Computed values

WTaN₂ [Pmm2], (010) in-plane biaxial strain of +3% / vdW-DF2 / volume 11.8 Å³/atom